Computed values

WMnSrBaO6 (F-43m) (P = 4 GPa) was studied in DFT (PBEsol), where its mean distance to the nearest neighbour equals 2.114 Å.
Within DFT (PBEsol), periclase (MgO) (+3% biaxial strain in the (111) plane, other dimensions held) is found to have a mean distance to the nearest neighbour of 2.147 Å, a shortest distance from Mg to its first shell of neighbours of 2.147 Å and a longest distance from Mg to its first shell of neighbours of 2.147 Å.